Simulation summary

rev-vdW-DF2 run on VZrS2Se2 (P-3m1), at 2 GPa (remark: doubtful: the average over energy may be far from the value at the Fermi level itself, and can even change the other way) finished: density of states N(E) averaged over approximately EF ± 0.2 eV = 0.363 states/eV per atom, degree of spin polarisation around EF = 34.91 %
M06-SX run on Pd6Si (P4/mmm), at 2 GPa finished: computed bandgap energy = 0.00 eV
r2SCAN+rVV10 run on Ag2Mg2Sr3As4 (P-3m1) finished: harmonic average of the effective mass of holes over crystal directions = 0.103 m0
SevenNet-0 (machine-learned potential) run on Fe2RuCa3O9 (P4/mmm) (remark: without LO-TO splitting) finished: maximum zone-center phonon frequency (no LO-TO splitting) = 620 1/cm
SG4 run on Pt5IrWTa (Amm2), on the lattice of TaWIrCo5 finished: density of states N(E) averaged over approximately EF ± 0.2 eV = 0.604 states/eV per atom
DFT (PBEsol) run on Sn4Au4YLa3 (C2/m) finished: mean atomic volume = 25.0 Å³/atom
DFT (r2SCAN) run on Pd2Si3 (P6_3/mmc) finished: density of states N(E) averaged over approximately EF ± 0.2 eV = 0.252 states/eV per atom
DFT (r2SCAN) run on Cu2AgSb4 (R-3m) (remark: doubtful) finished: density of states N(E) averaged over approximately EF ± 0.2 eV = 0.476 states/eV per atom
HSEsol run on Rb2CsPO4 (I-42m) finished: mean atomic volume = 20.0 Å³/atom
hybrid DFT (HSE06) run on Bi4Cu3La3 (I-43d), +2% uniaxial strain along [110] finished: computed bandgap energy = 0.51 eV
rev-vdW-DF2 run on Tl2HfBr5I (I4mm) finished: enthalpy of formation = -1.37 eV atom⁻¹
DFT (PBEsol) run on Sc2Se (P6_3mc) finished: mean atomic volume = 21.9 Å³/atom
DFT (PBEsol) run on ZnAu2Sc3 (P4/mmm) (remark: without LO-TO splitting) finished: maximum zone-center phonon frequency (no LO-TO splitting) = 235 1/cm
DFT (PBEsol) run on NiCoCaGe2 (I-4m2), -3% biaxial strain in the (001) plane finished: net spin moment = 0.02 μB per atom
DFT (r2SCAN) run on Pt2MoCrTi4 (P4/mmm), on the lattice of Ti4CrMoCo2 (remark: doubtful: the cells may be in different spin or electronic states, so their differences needn't come from the stated change) finished: stiffness matrix element C33 = 375.2 GPa, stiffness matrix element C44 = 57.49 GPa
r2SCAN+SOC run on Ga2TeS (P4/mmm) finished: density of states N(E) averaged over approximately EF ± 0.2 eV = 0.328 states/eV per atom